Simulation summary

| Crystal | Space group | Case | Method | Formation energy [eV] |
|---|---|---|---|---|
| CoNi2Si6 | Immm | neutral Co vacancy, 36-atom cell, from the pure elements | PET-OMat-S (machine-learned potential) | 2.89 |